Simulation summary

LDA gives Li5Au4 [P-3m1] a ρ of 11.02 g/cc, a ΔE vs. competing phases of 7 meV/atom and a DOS(EF) of 0.27 per eV per atom.
r2SCAN predicts that NaTlCaLu4O8 [P2/c, #13] has a ρ of 7.79 g/cc, a ΔE vs. competing phases of 84 meV/atom and a cohesion energy of 6.18 eV/atom.
r2SCAN gives TiO2 [C2/m, #12] a ρ of 3.53 g/cc and a cohesion energy of 6.75 eV/atom. Experiment gives TiO2 (rutile, P42/mnm) a cohesive energy of 6.6 eV per atom. Experiment gives TiO2 (tetragonal) a density of 4.25 g/cm³ (theoretical (fully dense)).
optB86b-vdW gives SnSb2Te4 [R-3m] a ρ of 6.37 g/cc and a ΔE vs. competing phases of 1 meV/atom. As measured, it has a density of 6.493 g/cm³ (trigonal, calculated from lattice parameters).
r2SCAN+rVV10 predicts that ilmenite-type TiSnO3 [R-3] has a ρ of 4.69 g/cc, a ΔE vs. competing phases of 27 meV/atom and a cohesion energy of 5.97 eV/atom.
r2SCAN predicts that NaZr3Se6 [P-31m] has a ρ of 4.68 g/cc, a ΔE vs. competing phases of -3 meV/atom, a cohesion energy of 4.92 eV/atom and a DOS(EF) of 0.36 per eV per atom.
r2SCAN+U gives CoVO4 [I41md] a ρ of 5.22 g/cc and a ΔE vs. competing phases of 75 meV/atom.
r2SCAN predicts that ordered IrGa0.5Al0.5 [Fm-3m, #225] has a ρ of 14.67 g/cc, a ΔE vs. competing phases of 16 meV/atom, a cohesion energy of 5.89 eV/atom and a DOS(EF) of 0.24 per eV per atom.
r2SCAN+U predicts that Cu2VO4 [I4_1/amd, #141] has a ρ of 5.13 g/cc, a ΔE vs. competing phases of 5 meV/atom and a DOS(EF) of 0.33 per eV per atom.
r2SCAN+rVV10 predicts that ReAsTeO7 [Pc, #7] has a ρ of 5.24 g/cc, a ΔE vs. competing phases of 26 meV/atom and a cohesion energy of 4.76 eV/atom.
r2SCAN predicts that Sc4GaTe3 [P2/c, #13] has a ρ of 5.32 g/cc, a ΔE vs. competing phases of 29 meV/atom, a cohesion energy of 4.39 eV/atom and a DOS(EF) of 0.37 per eV per atom.
r2SCAN gives TlSi18As6 [P-31m, #162] a ρ of 3.28 g/cc, a ΔE vs. competing phases of 44 meV/atom, a cohesion energy of 4.15 eV/atom and a DOS(EF) of 0.22 per eV per atom.
r2SCAN gives ThHfO4 [P2/c, #13] a ρ of 9.68 g/cc, a ΔE vs. competing phases of 48 meV/atom and a cohesion energy of 7.90 eV/atom.
PBEsol gives PbHg2Sc3Hf3N5 [R3m, #160] a ρ of 10.78 g/cc, a ΔE vs. competing phases of 100 meV/atom and a DOS(EF) of 0.35 per eV per atom.
r2SCAN+rVV10 predicts that AuSnAsTe [R3m, #160] has a ρ of 7.21 g/cc, a cohesion energy of 3.22 eV/atom and a DOS(EF) of 0.266 per eV per atom.
r2SCAN+rVV10 gives MgAs2 [I4_122, #98] a ρ of 4.04 g/cc, a ΔE vs. competing phases of 48 meV/atom and a cohesion energy of 3.06 eV/atom.
r2SCAN gives Zr2BN [Cmcm, #63] a ρ of 6.68 g/cc, a ΔE vs. competing phases of 45 meV/atom, a cohesion energy of 6.96 eV/atom and a DOS(EF) of 0.30 per eV per atom.
r2SCAN predicts that Sc3VO [P4/mmm, #123] has a ρ of 3.81 g/cc, a ΔE vs. competing phases of 66 meV/atom, a cohesion energy of 5.14 eV/atom and a DOS(EF) of 0.50 per eV per atom.
r2SCAN predicts that Li7V8B18F2 [P-3m1, #164] has a ρ of 3.48 g/cc, a ΔE vs. competing phases of 22 meV/atom, a cohesion energy of 5.53 eV/atom and a DOS(EF) of 0.33 per eV per atom.
r2SCAN+D4 predicts that Ga9Sb7Se9 [R3, #146] has a ρ of 4.91 g/cc and a ΔE vs. competing phases of 41 meV/atom.
r2SCAN predicts that FeAl3 [P4_2/mnm, #136] has a ρ of 3.73 g/cc, a ΔE vs. competing phases of 19 meV/atom and a cohesion energy of 4.07 eV/atom. As measured, FeAl3 (C2/m) has a density of 3.89 g/cm³.
r2SCAN gives MgNiIr5CdB2 [Cmmm, #65] a ρ of 15.14 g/cc, a cohesion energy of 5.81 eV/atom and a DOS(EF) of 0.339 per eV per atom.
r2SCAN gives Sr3SnSeS3 [Pm-3m] a ρ of 4.17 g/cc, a ΔE vs. competing phases of 54 meV/atom and a cohesion energy of 4.41 eV/atom.
r2SCAN+U gives MnRh2O4 [Fd-3m, #227] a ρ of 6.70 g/cc and a ΔE vs. competing phases of -15 meV/atom.